Compound, Space group, System, Theory, Result
Sb4(P2Se6)3, P21/c, "(100) surface, ending in Se (out of 3 Se) over Sb, P, Se, 2 Se (out of 3 Se) and Se", r²SCAN+rVV10, direction-averaged surface stress (tensile positive) 0.3 N/m
MgBeSi2P4 (101), No. 82, "half a plane of Mg termination above P and Be, from the bulk band edges", DFT-r2SCAN, valence band maximum below the vacuum level 5.26 eV
Ca5Ag3, I4/mcm, "(001) surface, ending in half a plane of Ag over 2 Ca", DFT-r2SCAN, perpendicular relaxation of the outermost silver atoms away from the slab's central plane -0.66 Å
ordered CdTe0.75Se0.25, No. 215, substitutional indium on the cadmium site, DFT-HSE06, (+/0) charge transition level above the VBM 1.43 eV; (+/0) charge transition level below the CBM 0.01 eV